Calculated properties

Compound & Case & Functional & Remark & Minimum Au-Au interatomic distance in the cluster [angstrom] & d_min to surface F [angstrom] & Q_Bader of the cluster [e] & net spin magnetisation of the cluster by Hirshfeld partitioning [μB] & Cluster adhesion energy referenced to the unrelaxed gas-phase cluster in its supported shape (positive means bound) [eV] \\
\hline
5-atom Au cluster on TiN(111) terminated by a complete F layer at the positions of the next N layer & energetically best mounded or standing shape & r²SCAN+rVV10 & the heaped form may be barely stable, or a saddle; an idealized termination & 2.57 & 2.72 & -0.07 & 0.7 & 0.57 \\